DFT results

| Formula | Symmetry | System | Theory | Theoretical band gap [eV] |
|---|---|---|---|---|
| alpha′-Ag3In | Pm-3m | +1% uniaxial strain along [111] | AM05 | 0.00 |
| NaGaTe2 | I4/mcm | - | HSE06 hybrid DFT | 0.92 |